{"formula": "CuMnO2(OH)2", "sg": "No. 8", "xc": "r²SCAN+rVV10", "remark": "the magnetic order is undecided", "net magnetic moment μ [μB per atom]": 0.25}
{"formula": "CaRh2As2", "sg": "No. 154", "xc": "DFT-r2SCAN", "net magnetic moment μ [μB per atom]": 0.00}
{"formula": "Na4SnTe4", "sg": "P-421c", "xc": "DFT-PBE", "net magnetic moment μ [μB per atom]": 0.00}
{"formula": "Au3Ga", "sg": "No. 194", "xc": "DFT-r2SCAN", "net magnetic moment μ [μB per atom]": 0.00}
{"formula": "Ba2CrCd2Sb2O2", "sg": "No. 139", "xc": "DFT-r2SCAN", "net magnetic moment μ [μB per atom]": 0.00}
{"formula": "Ti8Rh3B6", "sg": "No. 65", "xc": "DFT-r2SCAN", "net magnetic moment μ [μB per atom]": 0.00}
{"formula": "WNiIr2", "sg": "No. 123", "xc": "DFT-r2SCAN", "net magnetic moment μ [μB per atom]": 0.09}
{"formula": "Ac2NiPdO6", "sg": "No. 14", "xc": "r²SCAN+rVV10", "net magnetic moment μ [μB per atom]": 0.00}
{"formula": "KLuTiO4", "sg": "No. 11", "xc": "DFT-HSE06", "net magnetic moment μ [μB per atom]": 0.00}
{"formula": "Y6WO12", "sg": "No. 148", "xc": "DFT-PBE", "net magnetic moment μ [μB per atom]": 0.00}
{"formula": "VF4", "sg": "No. 14", "xc": "r²SCAN+U+rVV10", "net magnetic moment μ [μB per atom]": 0.00}
{"formula": "LiCoNbO4", "sg": "Imma", "xc": "r²SCAN+U", "net magnetic moment μ [μB per atom]": 0.00}
{"formula": "K7AsTe2", "sg": "No. 194", "xc": "DFT-PBE", "net magnetic moment μ [μB per atom]": 0.00}
{"formula": "Cs3Ni(CN)3", "sg": "No. 189", "xc": "DFT-r2SCAN", "net magnetic moment μ [μB per atom]": 0.00}
{"formula": "Cs2KLaF6", "sg": "No. 87", "xc": "DFT-r2SCAN", "net magnetic moment μ [μB per atom]": 0.00}
{"formula": "CoAlO3", "sg": "P21/c", "xc": "r²SCAN+U", "net magnetic moment μ [μB per atom]": 0.00}
{"formula": "Fe3Cr2O7F7", "sg": "No. 2", "xc": "DFT-PBE", "net magnetic moment μ [μB per atom]": 0.00}
{"formula": "CsLuHf2O6", "sg": "P-31m", "xc": "r²SCAN+rVV10", "net magnetic moment μ [μB per atom]": 0.00}
{"formula": "V2F5", "sg": "No. 15", "xc": "r²SCAN+rVV10", "net magnetic moment μ [μB per atom]": 0.71}
{"formula": "CaGe(OH)6", "sg": "No. 146", "xc": "r²SCAN+rVV10", "net magnetic moment μ [μB per atom]": 0.00}
{"formula": "Sr2VTcO6", "sg": "I4/m", "xc": "r²SCAN+U", "net magnetic moment μ [μB per atom]": 0.00}
{"formula": "ordered Na0.5Li0.5BaF3", "sg": "No. 164", "xc": "DFT-r2SCAN", "net magnetic moment μ [μB per atom]": 0.00}
{"formula": "CsCuTe", "sg": "Cmcm", "xc": "HSEsol", "net magnetic moment μ [μB per atom]": 0.00}
{"formula": "HfIrPt", "sg": "No. 194", "xc": "DFT-PBE", "net magnetic moment μ [μB per atom]": 0.00}